orthorhombic BiSbSe₂I₂ [Pmn2₁], -2.25% isotropic strain within the (010) plane by PBE+D3 -> theoretical band gap E_g 1.3 eV
monoclinic GeSi₂N₄ [P2₁/m], -3.6% isotropic strain within the (001) plane by PBE+D3 -> theoretical band gap E_g 3.7 eV
BaHfS3 [P63/mmc] by HSEsol -> theoretical band gap E_g 0.8 eV
monoclinic ordered Si₀.₅Ge₀.₅ [Pm], -2% [001] uniaxial strain by HSEsol -> theoretical band gap E_g 0.7 eV [experiment: Si0.5Ge0.5 (alloy, amorphous): optical gap = 1.45 eV (film, hydrogenated a-Si,Ge:H, about 50 at.% Ge, glow discharge, Tauc plot)]
monoclinic LaYAl₂O₆ [Pm] by SCAN -> theoretical band gap E_g 2.7 eV
anatase-type SnO2 [I41/amd] by PBE -> theoretical band gap E_g 1.6 eV [experiment: SnO2 (phase not stated): band gap = 3.5 eV (approximate value, undoped n-type)]
orthorhombic AgBiF₄ [Cmmm] by HSEsol -> theoretical band gap E_g 3.2 eV
hexagonal Ba₂H₃NO₆ [P6̄2m], +2% [0001] uniaxial strain by r2SCAN -> theoretical band gap E_g 3.1 eV
cubic MgY₄P₄O [P4̄3m] by HSE03 -> theoretical band gap E_g 0.5 eV
trigonal Nb₂W₂SSe₇ [P3m1], P = 2 GPa by PBE+D3(BJ) -> theoretical band gap E_g 0.0 eV
tetragonal ordered W₀.₅Mo₀.₅O₃ [P4/n], -0.75% [100] uniaxial strain by HSE06@PBE -> theoretical band gap E_g 2.3 eV
rhombohedral ordered Sn₀.₅Ge₂.₅N₄ [R3̄m] by PBE0 -> theoretical band gap E_g 3.6 eV